Within PBE, tetragonal Co3Ta (I4/mmm) is found to have an electronic DOS in a window of about ±0.4 eV centered on the Fermi energy of 1.122 states/eV per atom, a spin polarisation near the Fermi level of -31.86 % and a maximum spin magnetic moment on a single atom of 0.942 μB.
Within PBE, BaAgAs (P63/mmc) is found to have a bulk modulus K of 44 GPa.